Task: estimate the r²SCAN result for Pt substituting for Ni (next to 11 Ni and 1 P) in tetragonal Ni₈P [No. 139] (sublattice concentration 1/24).
Answer: substitution energy E_sub -0.14 eV

Task: estimate the SevenNet-l3i5 (machine-learned potential) result for Ga substituting for Sn in cubic DyPd₂Sn [No. 225] (sublattice concentration 1/8).
Answer: substitution energy E_sub 0.26 eV

Task: estimate the GGA-PBEsol result for Sr substituting for Na in cubic NaCrF₆ [No. 225] (sublattice concentration 1/4).
Answer: substitution energy E_sub -4.78 eV

Q: What does HSE06 give for Al substituting for Sn in rhombohedral Sc₄Au₃Sn [No. 166] (sublattice concentration 1/4)?
A: The substitution energy E_sub is 0.24 eV.

Task: estimate the r²SCAN+SOC result for Ta substituting for Zr (site 3 of 3) in orthorhombic HfZr₅In₆ [No. 71] (sublattice concentration 1/15) (remark: doubtful: it includes the strain energy of another functional's geometry).
Answer: substitution energy E_sub 1.22 eV

Q: What does HSE06 give for Sn substituting for Nb in a sheet of PdNb₂Te₆ (sublattice concentration 1/6) (remark: doubtful: it includes the strain energy of another functional's geometry)?
A: The substitution energy E_sub is 2.76 eV.

Task: estimate the SevenNet-0 (machine-learned potential) result for N substituting for O (site 1 of 3) in MgO [Ibam] (1 in 24).
Answer: substitution energy E_sub 5.41 eV

Q: What does HSE06 give for Ag substituting for Cu in hexagonal La₃CuSnS₇ [No. 173] (sublattice concentration 1/4) (remark: doubtful: it includes the strain energy of another functional's geometry)?
A: The substitution energy E_sub is 0.55 eV.

Q: What does OFR2 give for Lu substituting for Sc in trigonal Sc₃RuGa₃Ge₂ [No. 157] (sublattice concentration 1/9) (remark: doubtful: it includes the strain energy of another functional's geometry)?
A: The substitution energy E_sub is 0.02 eV.

Task: estimate the LDA result for As substituting for S (site 3 of 3) in trigonal HfSn₃S₃Se₅ [No. 156] (sublattice concentration 1/9) (remark: doubtful: it includes the strain energy of another functional's geometry).
Answer: substitution energy E_sub 1.68 eV

Q: What does r²SCAN+D3(BJ) give for Nb substituting for Zr (site 1 of 3) in trigonal HfZr₃S₇Se [No. 156] (sublattice concentration 1/9)?
A: The substitution energy E_sub is 2.44 eV.

Q: What does HSE06 give for Si substituting for C (6-fold site) in Al8C3N4 [R-3m] (1 in 9)?
A: The substitution energy E_sub is 3.22 eV.

Task: estimate the HSE06+D3(BJ) result for Bi substituting for S (site 2 of 2) in Hf2TaS4Se2 [P-3m1] (1 in 16) (remark: doubtful: it includes the strain energy of another functional's geometry).
Answer: substitution energy E_sub 3.72 eV

Task: estimate the r²SCAN+rVV10+SOC result for Li substituting for Ag (site 1 of 3) in orthorhombic Sr₂Ag₄SnGe₃ [No. 21] (sublattice concentration 1/12) (remark: doubtful: it includes the strain energy of another functional's geometry).
Answer: substitution energy E_sub -0.36 eV

Task: estimate the SOGGA result for B substituting for Te in 1T-palladium ditelluride (sublattice concentration 1/18) (remark: doubtful: it includes the strain energy of another functional's geometry).
Answer: substitution energy E_sub 3.08 eV

Task: estimate the MS-B86bl result for Pt substituting for Ru in TiRu4Al3 [I4/mmm] (1 in 16) (remark: doubtful: it includes the strain energy of another functional's geometry).
Answer: substitution energy E_sub -1.47 eV

Q: What does r²SCAN give for Ca substituting for La in tetragonal LaFeIrSi₂ [No. 119] (sublattice concentration 1/5)?
A: The substitution energy E_sub is 0.69 eV.

Task: estimate the PET-OMAD-S (machine-learned potential) result for Be substituting for Ge in Hf2Ge [I4/mcm] (1 in 8).
Answer: substitution energy E_sub 1.76 eV

Task: estimate the r²SCAN result for Cd substituting for Sn in hexagonal ScAgSn [No. 186] (sublattice concentration 1/12).
Answer: substitution energy E_sub 1.18 eV

Q: What does PET-MAD-S 1.6 (machine-learned potential) give for B substituting for S (site 2 of 2) in monoclinic Y₄CSeS₂ [No. 10] (sublattice concentration 1/8)?
A: The substitution energy E_sub is 5.28 eV.

Q: What does r²SCAN give for N substituting for As in orthorhombic B₄PAsSb₂ [No. 25] (sublattice concentration 1/8)?
A: The substitution energy E_sub is 2.14 eV.

Q: What does r²SCAN give for W substituting for Ta in triclinic TaNb₅As₂P₄ [No. 1] (sublattice concentration 1/4)?
A: The substitution energy E_sub is 1.15 eV.

Q: What does HSE06 give for Rh substituting for Sn in stannite copper zinc tin sulphide (sublattice concentration 1/5) (remark: doubtful: a missing or small moment may come from starting with too little spin, or none)?
A: The substitution energy E_sub is 2.12 eV.

Q: What does r²SCAN give for Ge substituting for C (site 1 of 2) in monoclinic Hf₈C₃N₄ [No. 12] (sublattice concentration 1/6)?
A: The substitution energy E_sub is 4.40 eV.

Q: What does MACE-MPA-0 (machine-learned potential) give for Pb substituting for As in tetragonal MnPd₅As [No. 123] (sublattice concentration 1/4)?
A: The substitution energy E_sub is 1.69 eV.

Q: What does r²SCAN+rVV10 give for Cl substituting for Se (site 1 of 3) in trigonal CdHgSeTe [No. 156] (sublattice concentration 1/9)?
A: The substitution energy E_sub is -0.16 eV.

Q: What does r²SCAN+D3(BJ)-ATM give for Mo substituting for W in trigonal hafnium tungstate [No. 164] (sublattice concentration 1/6)?
A: The substitution energy E_sub is 0.69 eV.

Task: estimate the r²SCAN result for Si substituting for P in Ag2CuPSe4 [I-4] (1 in 5).
Answer: substitution energy E_sub -1.03 eV

Q: What does GGA-PBEsol give for Cu substituting for Pd in orthorhombic Pd₂B [No. 58] (sublattice concentration 1/16)?
A: The substitution energy E_sub is 1.07 eV.

Task: estimate the MACE-MPA-0 (machine-learned potential) result for Ba substituting for Na in NaC [Immm] (1 in 16).
Answer: substitution energy E_sub -0.62 eV

Q: What does PET-OMat-S (machine-learned potential) give for Ru substituting for Cd in ilmenite cadmium metastannate [No. 148] (sublattice concentration 1/8)?
A: The substitution energy E_sub is 2.83 eV.

Task: estimate the r²SCAN result for Ru substituting for Ir in L12 VIr₃ (sublattice concentration 1/24).
Answer: substitution energy E_sub 0.37 eV